First-principles data

ωB97M-V/SMD//B3LYP-D4 predicts that the oxidation of the Ge–H bond in the germanium cluster model Ge(GeH3)2(OH)-H by HO2⁻ in water (microsolvated by 3 additional waters, 1 mol/L etchant, concerted oxidation) (remark: this method missed its lab check; probably too high, as this functional overestimates saddles with a long O-O bond) has a Gibbs energy of the transition state relative to the separated reactants (Ge-O forms, H-O forms, Ge-H breaks, O-O breaks and H transfer, 25 °C) of 116.3 kJ/mol.
ωB97M-V/C-PCM//B3LYP-D4 gives the Si–Si bond-breaking reaction between HF and the silicon model molecule SiH3-SiH3 in H2O solution (1 further explicit water, etchant at 1 mol/L, direct path with no adduct) (remark: this method missed its lab check; a structure keeps a stray imaginary mode) a Gibbs energy of the transition state relative to the separated reactants (Si-F forms, Si-Si breaks and 2 H transfers, 25 °C) of 173.1 kJ/mol.
r2SCAN-D4/SMD//B3LYP-D4 gives the aqueous oxidation of the Ge-Sn bond of GeH2(OH)-SnH3 (a cluster model of GeSn) by peracetic acid (3 further explicit waters, etchant at 1 mol/L, one-step oxidation) (remark: this method missed its lab check) a Gibbs energy of the transition state relative to the separated reactants (Ge-O forms, Sn-O forms, Ge-Sn breaks, O-O breaks and H transfer, 25 °C) of 87.7 kJ/mol.
ωB97M-V/SMD//B3LYP-D4 predicts that the aqueous cleavage of the Sn-O bond of Sn(CH3)2(OH)-OSn(OH)2CH3 (a cluster model of a tin-oxo resist) by water (3 further explicit waters, in pure water, hydrolysis) (remark: this method missed its lab check; no saddle was found, so a constrained structure stands in for it; includes the metal's uptake of water; the metal may hold too few waters; forms with a further bridge, which can be much lower, were left out) has a Gibbs energy of the transition state relative to the separated reactants (Sn-O breaks, 25 °C) of 21.8 kJ/mol.